RuPt (P-6m2), neutral N_i defect, 36 atoms per supercell
functional: PBEsol
density of states within about 0.4 eV of the Fermi level: 1.257 states/eV per atom

L12 LuGa3, neutral V_Ga defect, 32 atoms per supercell
functional: PBEsol
remark: doubtful
density of states within about 0.4 eV of the Fermi level: 0.366 states/eV per atom